First-principles data

Within hybrid DFT (HSE06), the As(C)–Ge(C) pair in carbon in Fd-3m (remark: As_C–Ge_C(-1) is lower with its parts further apart; shallow levels aren't counted) is found to have a lowest stable q of -1 e.
Within hybrid DFT (HSE06), the F(O)–P(Ge) pair in hexagonal germanium(IV) oxide (remark: F_O–P_Ge(0) has rearranged away from the named sites; shallow levels aren't counted) is found to have a lowest stable q of 0 e.
A vacancy of O next to a vacancy of O in beta-Ga2O3 in C2/m was studied in hybrid DFT (HSE06) (remark: shallow levels aren't counted), where its lowest stable q equals 0 e.